DFT results

Task: estimate the hybrid DFT (HSE06) result for a Si vacancy near the interface in a HfO$_{2}$/SiO$_{2}$/Si(001) stack (1.7 Å inside the Si from Si/SiO$_{2}$ interface 1 (top (001) face of Si), site with 4 bonds to Si) (remark: one site in one model; a nearby site is lower; a lower state of another sort isn't counted; the defect moves or rebonds away from this site; includes a wider rearrangement of the stack; this method missed its lab check; includes rebonding).
Answer: vertical charge transition level above the Si VBM (charge +1 → 0) 0.94 eV, lattice relaxation energy following the vertical +1 → 0 transition 0.55 eV and configuration coordinate displacement ΔQ for the +1/0 transition 18.4 amu^½ Å

Task: estimate the hybrid DFT (HSE06) result for interstitial H near the interface of Si3N4 on Si(111) (0.1 Å into the amorphous Si3N4 from interface 2, bonded to 1 N at charge +1, bonded to 1 Si at charge -1) (remark: one site in one model; this method missed its lab check; includes rebonding).
Answer: vertical charge transition level above the Si VBM (charge 0 → -1) 1.27 eV, lattice relaxation energy following the vertical 0 → -1 transition 0.60 eV and configuration coordinate displacement ΔQ for the 0/-1 transition 3.6 amu^½ Å